Simulation summary

An O atom (bonded to 2 Ga and 1 Zn at 1.87 to 1.93 Å) in amorphous InGaZnO$_4$ with a low mass density of 5.53 g cm⁻³ (defect-free, quenched sample 2) was studied in DFT (r2SCAN) (remark: such values missed their lab check; a learned potential made the glass), where its ¹⁷O quadrupole coupling C_Q (eQV_zz/h) equals 4.60 MHz and its asymmetry parameter η of the electric field gradient tensor equals 0.35.